DFT results

ωB97M-V/SMD//B3LYP-D4 predicts that the first transition state in the aqueous cleavage of the Si-O bond of Si(OH)2-O in the ring Si(OH)2O(Si(OH)2O) (a cluster model of strained SiO2) by water (helped by H3PO4) (3 further explicit waters, etchant at 1 mol/L, associative path; at this point: Si-O forms) has a Si-O WBO (bond to leaving group) of 0.62, an IAO net charge q(Si) of the central atom of 1.94 e, a leaving-oxygen IAO charge of -1.02 e and a Si-O WBO (bond being formed) of 0.05. CCSD(T)//ωB97X-D3(BJ) gives gaseous CFCl2Br (name: bromodichlorofluoromethane) a first vertical ionization energy of 11.15 eV.